orthorhombic Ge1 Hf1 S3 (space group Pnma) by HSE06+D3 => formation energy -1.18 eV per atom
monoclinic copper zinc silicon selenide (space group Pc) by r2SCAN+rVV10 => volume 20.9 Å³ per atom